At the r2SCAN level, TiSiGe [Fdd2, #43] shows an enthalpy of formation of -0.43 eV/atom.